First-principles data

compound; case; method; remark; layer-resolved density of states at E_F for cation layer 7 [per eV per cation]; layer-resolved density of states at E_F for cation layer 8 [per eV per cation]
a shorted capacitor of wurtzite Zn0.67Mg0.33O (0001) between N-ended VN(111) electrodes; 8 cation planes thick, ordered alloy with zigzag chains of the rarer cation, rock-salt VN strained to fit the film, abrupt single-domain model, planes counted from the interface that the polarization points away from; r2SCAN+rVV10; "not checked against measurements; an electrode reconstructed"; 0.0013; 0.015